## gas-phase oxidative addition Rh(C2H4)(acac) + SiH4 → RhH(C2H4)(SiH3)(acac), acac: acetylacetonate
r2SCAN-D4//ωB97X-D3(BJ) results
remark: the same calculation in ωB97M-V missed its lab check on transition metals' reaction enthalpies; the bond is only partly broken in the product
ΔHr(T = 298 K): -173.1 kJ mol⁻¹

## the gas-phase reaction Ru(C2H5)Cp(CO)2 + Si(NH2)4 → Ru(NH2)Cp(CO)2 + Si(NH2)3(CH2CH3), second reactant: a molecular model of an amino group; surface modeled: silicon nitride
ωB97M-V//ωB97X-D3(BJ) results
remark: not checked against measurements
ΔHr(T = 298 K): 102.9 kJ mol⁻¹
ΔG of reaction at 100 °C and 1 bar: 88.3 kJ mol⁻¹
ΔG of reaction at 200 °C and 1 bar: 84.9 kJ mol⁻¹
ΔG of reaction at 300 °C and 1 bar: 81.6 kJ mol⁻¹
ΔG of reaction at 400 °C and 1 bar: 78.3 kJ mol⁻¹

## gas-phase reaction Ru(EtCp)2 → Ru(cyclo[C(CH2)CHCHCHCH])(EtCp) + CH3
PBE0-D3(BJ) results
remark: not checked against measurements
ΔHr(T = 298 K): 328.5 kJ mol⁻¹
entropy change on reaction at a temperature of 298 K and a pressure of 1 bar: 178 J/(mol K)

## gas-phase reaction Al(acac)I2 → Al(CH3)I2 + CH3C(O)CHCO, acac: acetylacetonate
CCSD(T)//PBE0-D3(BJ) results
remark: not checked against measurements
ΔHr(T = 298 K): 355.6 kJ mol⁻¹

## gas-phase silylation reaction CrO₂Cl₂ + Si₂H₆ → CrO₂(SiH₃)Cl + SiH₃Cl
PBE0-D3(BJ)//ωB97X-D3(BJ) results
remark: not checked against measurements; a species has a lower, rearranged form
ΔHr(T = 298 K): -39.4 kJ mol⁻¹

## gas-phase reaction SiCl3OC(CH3)(CHC(CH3)(O)) → CH3CCC(CH3)O + SiCl3OH
r2SCAN-D4//PBE0-D3(BJ) results
remark: not checked against measurements
ΔHr(T = 298 K): 156.4 kJ mol⁻¹

## gas-phase reaction CH3N(CH3)CHCHN(CH3)CH3 → CH3N(CH3)CHCHNCH3 + CH3
ωB97M(2)//PBE0-D3(BJ) results
ΔHr(T = 298 K): 250.6 kJ mol⁻¹

## the gas-phase reaction LaCp3 + HF → LaCp2F + CpH
PBE0-D3(BJ) results
remark: not checked against measurements
298 K reaction enthalpy: -8.2 kJ mol⁻¹
reaction entropy at a temperature of 298 K and a pressure of 1 bar: 72 J/(mol K)

## gas-phase reaction Ge(NEt2)4 → Ge(NHEt)(NEt2)3 + C2H4
ωB97M-V//PBE0-D3(BJ) results
remark: not checked against measurements
298 K reaction enthalpy: 74.3 kJ mol⁻¹
reaction Gibbs energy, ΔrG, at T = 298 K and p = 1 bar: 20 kJ mol⁻¹
reaction Gibbs energy, ΔrG, at T = 500 K and p = 1 bar: -16 kJ mol⁻¹
reaction Gibbs energy, ΔrG, at T = 700 K and p = 1 bar: -52 kJ mol⁻¹

## gas-phase reaction cyclo[CH2CH2CH2CH2CHCH] → cyclo[CCHCH2CH2CH2CH] + H2
optB88-vdW//PBE0-D3(BJ) results
remark: not checked against measurements
ΔHr(T = 298 K): 263.7 kJ mol⁻¹

## gas-phase reaction Al(CH3CH(CH2)CH3)F2 → AlF2 + CH3CH(CH2)CH3
r2SCAN+rVV10//PBE0-D3(BJ) results
remark: not checked against measurements
ΔHr(T = 298 K): 310.8 kJ mol⁻¹

## the gas-phase silylation GeCl4 + SiH4 → GeCl3SiH3 + HCl
CCSD(T)//ωB97X-D3(BJ) results
remark: not checked against measurements
ΔHr(T = 298 K): 34.0 kJ mol⁻¹